Formula  Symmetry  Functional  Shear modulus G [GPa]  Young modulus [GPa]  ν  Mass density [g cm⁻³]  Bulk modulus of elasticity [GPa]  Universal elastic anisotropy (A_U)
Sc5Rh4Pd  No. 123  DFT-r2SCAN  44.5  121  0.36  7.34  143  1.2
Ta4Ru5Al  No. 123  DFT-r2SCAN  93.9  251  0.34  13.7  258  0.19
CoB4O7  Cmcm  r²SCAN+U  135  341  0.26  3.91  232  0.11
MnV3O8  C2  r²SCAN+U  9.0  15.3  -0.15  2.03  3.4  1.3